Q: What does r2SCAN with HSE06 band edges give for a Gd-for-In substitution in In6TeO12 (space group R-3) (in the growth regime where the defect forms most readily)?
A: The formation energy at the VBM for charge state +1 is -0.12 eV and the formation energy at the VBM for charge state 0 is 0.54 eV.

Q: What does r2SCAN with HSE06 band edges give for a Mn-for-Mg substitution in Mg3CaSiN4 (space group I41/a) (16f (0.02, 0.09, 0.06), growth conditions giving the lowest defect formation energy)?
A: The formation energy at the VBM for charge state +1 is -1.04 eV and the formation energy at the VBM for charge state 0 is 0.53 eV.

Task: estimate the r2SCAN with HSE06 band edges result for a Gd-for-Ba substitution in V8BaO21 (space group P-1) (in the growth regime where the defect forms most readily) (remark: further charges may be stable).
Answer: formation energy at the VBM for charge state +1 -0.11 eV and formation energy at the VBM for charge state 0 2.26 eV

Task: estimate the r2SCAN with HSE06 band edges result for a C-for-O substitution in Hf3O3N2 (space group Cmcm) (4c position, (x, y, z) = (0, 0.75, 0.25), growth chemical potentials minimizing the defect's E_form) (remark: further charges may be stable).
Answer: formation energy at the VBM for charge state -2 7.28 eV